DFT results

At the DFT-r2SCAN level, an intermetallic Fe3Co2Ni3(110) slab in P4mm, no. 99 (3.4-Å-thick slab) shows a γ_surf of 2.4 J m⁻².
According to DFT-r2SCAN, intermetallic Ag2Zn3Ga2 in C2/m, no. 12 has a density of states within about 0.2 eV of the Fermi energy of 0.274 states/eV per atom.
At the DFT-HSE06 level, neutral Va_Hf (next to 6 N) in CrHfCN in P3m1, no. 156 (simulation box of 48 atoms) shows a total spin magnetic moment of the cell of 31.95 μB and a highest spin magnetic moment among all atomic sites of 2.643 μB.
At the DFT-r2SCAN level, an intermetallic NiAu2Sn4(001) slab in C2/m, no. 12 (17.3-Å-thick slab) shows an average nearest-neighbor distance of 2.621 Å, a film thickness t from the outermost nuclear positions of 16.77 Å and a minimum nearest-neighbour distance of 2.558 Å.